Calculated properties

With DFT-r2SCAN, we obtain for KPb in I41/acd, No. 142 a frequency of the most intense IR-active phonon of 72 1/cm, an infrared intensity IIR of the strongest IR-active phonon of 51.5 km/mol, a sum of IR intensities of 146 km/mol and a maximum polar LO phonon wavenumber of 116 1/cm.